Ta7Nb in Im-3m, Ti substituting for Ta (next to 8 Ta), 1 in 28 / PET-OMat-S (machine-learned potential) / substitutional energy 0.2 eV
hexagonal titanium molybdenum nitride TiMoN2 in P-6m2, Bi-for-Ti substitution, 1 of 9 replaced / PET-OMAD-S (machine-learned potential) / substitutional energy 7.6 eV
monoclinic Zn2Ge2AsP3 in C2 / DFT-r2SCAN / enthalpy of formation -0.3 eV per atom
Fe2TeO6 in P42/mnm / DFT-r2SCAN (remark: not the ground state) / magnetization M 1.0 Bohr magnetons per atom
Ti4C3N in Pm-3m, neutral N-on-C antisite, 32-atom cell, from the pure elements / DFT-PBE (remark: doubtful: it includes the strain energy of another functional's geometry) / defect formation energy -2.0 eV
tetragonal Hf-Ti-Ru-Cu compound HfTiRuCu(110) slab in P4mm, slab thickness = 4.4 Å / DFT-PBE / average DOS within approximately ±0.2 eV of the Fermi level 0.817 states/eV per atom
BaMg2P2 in P-3m1 / PBE0@PBE / calculated band gap 2.5 eV
orthorhombic cadmium zinc oxide CdZn2O3 in Cmc21 / SevenNet-0 (machine-learned potential) / enthalpy of formation -1.3 eV per atom
trigonal indium gallium aluminum phosphide InGaAl2P4 in P3m1, neutral P-on-In antisite defect, 32-atom supercell, referenced to the pure elements / DFT-PBEsol / defect formation energy 1.7 eV
orthorhombic gallium aluminum nitride GaAl2N3(010) slab in Imm2, slab thickness = 18.7 Å / MACE-MPA-0+D3(BJ) (machine-learned potential) / surface formation energy 2.6 J/m²
orthorhombic ordered Hf0.25Ti0.75Si2 in C222, neutral Ti-site vacancy (site 1 of 2), supercell size: 24 atoms / DFT (LDA) / average outward movement of the atoms coordinating the defect site -0.043 angstrom / maximum host-atom displacement 0.140 angstrom
Sc2InN3 in P-3m1, (10-10) surface, 5.6 Å film / DFT-PBEsol / E_vac − EF 3.0 eV
HfZrO4 in Cmmm, Ga substituting for Zr, 25% Ga / DFT-PBE / calculated widest gap in the density of states around EF 3.433 eV / calculated HOMO-LUMO gap 0.000 eV
NbSSe in P63mc, sheet, 1 layer / SevenNet-l3i5 (machine-learned potential) (remark: doubtful: it includes the strain energy of another functional's geometry) / enthalpy of formation -0.9 eV per atom
TiO2-II(100) slab in Pbcn, slab thickness = 9.1 Å / DFT-r2SCAN / E_vac − E_CBM 5.3 eV; vs observed: TiO2 (rutile, P42/mnm): electron affinity = 3.9 eV (approximate)
hexagonal Mg-Pb compound MgPb2 in P-6m2, Sb-for-Pb substitution (next to 6 Mg and 6 Pb), 1 of 16 replaced / DFT (LDA) (remark: doubtful) / average DOS within approximately ±0.4 eV of the Fermi level 0.416 states/eV per atom